When tetragonal WVN₂ (tungsten vanadium nitride) in P4/mmm is calculated with DFT (PBEsol) (remark: doubtful), the spin polarisation near the Fermi level is 15.97 % and the largest spin moment on one atom is 0.647 μB.
When LiMg2 in P63/mmc (-1% uniaxial strain along [0001]) is calculated with DFT (PBEsol), the volume is 21.1 Å³/atom.
We ran DFT (PBE) on Sn2CGe in P-4m2 and found that its density is 5.944 g/cm³, its mean distance to the nearest neighbour is 2.381 Å, its lattice constant a is 3.956 Å, its lattice constant c is 5.748 Å and its mean distance from the Sn site to its 2 nearest neighbours is 2.309 Å.
When monoclinic CoIr₂NiSi₄ (cobalt iridium nickel silicide) in Pm is calculated with DFT (PBE), the lattice constant a is 5.305 Å, the lattice constant b is 3.324 Å, the lattice constant c is 6.086 Å, the density is 9.506 g/cm³, the mean distance to the nearest neighbour is 2.353 Å and the β of the conventional cell is 90.05 °.